* wurtzite GaN (P63mc), Cd on Ga's site next to a vacancy of N, charge +1, spin 1/2, about Cs symmetry, nucleus: Cd with 3 N at 2.17 to 2.18 Å, part of the defect and with the most spin: r2SCAN on HSE06 geometries (remark: this charge is never the stable one; the isotropic part lacks core polarization) A_iso(¹¹¹Cd) -314 MHz, ¹¹¹Cd dipolar hyperfine constant A_dip (A∥ = A_iso + 2A_dip) -54.0 MHz